Task: estimate the r2SCAN result for Ta self-diffusion along the Σ11 (332)[1-10] symmetric tilt grain boundary in bcc Ta (remark: this method missed its lab check).
Answer: tantalum vacancy formation energy 1.75 eV and Ta self-interstitial formation energy 2.19 eV